Compound & Symmetry & System & Theory & Remark & Result \\
\hline
monoclinic Mo$_3$Nb$_2$ & C2/m, no. 12 & (100) facet, thickness t = 13.1 Å & PBE & - & surface formation energy 2.87 J/m^2 \\
monoclinic AlCu$_3$In$_2$O$_6$ & C2/m, no. 12 & (100) facet, thickness t = 14.1 Å & SCAN & - & theoretical band gap 0.41 eV \\
orthorhombic AlCuIn & Fmmm, no. 69 & (110) facet, thickness t = 6.6 Å & PBE & - & theoretical band gap 0.00 eV \\
In4Ga2Se5S & Cm & - & PBE+D3(BJ) & - & volume 27.0 Å3/atom \\
rocksalt CdO & - & (001) facet, thickness t = 4.7 Å & PBEsol & - & average nearest-neighbour interatomic distance 2.336 Å; extent of the slab's atomic coordinates along the surface normal 2.369 Å; shortest nearest-neighbor distance 2.336 Å \\
tetragonal ordered Ga$_{0.5}$Al$_{0.5}$P & P$\bar{4}$m2, no. 115 & (100) facet, thickness t = 13.6 Å & PBEsol+D3 & - & CBM depth below vacuum 4.56 eV \\
trigonal PtSeTe & P3m1, no. 156 & neutral Se-on-Pt antisite defect, 27 atoms per supercell & optB88-vdW & - & D(E) averaged from about 0.4 eV below to about 0.4 eV above E$_F$ 0.367 states/eV per atom \\
tetragonal Cu$_3$SbSe$_4$ & I$\bar{4}$2m, no. 121 & Cd-on-Cu substitution (site 1 of 2), doped with 8.33% cadmium & PBE & doubtful: the average over energy may be far from the value at the Fermi level itself, and can even change the other way & D(E) averaged from about 0.4 eV below to about 0.4 eV above E$_F$ 0.431 states/eV per atom \\